Computed values

| crystal | space group | functional | remark | highest zone-center phonon frequency [cm-1] |
|---|---|---|---|---|
| LiCaP | P6₃/mmc | rev-vdW-DF2 | without LO-TO splitting | 468 |
| FeRh2In | P4/mmm | HSE06 hybrid DFT | without LO-TO splitting | 259 |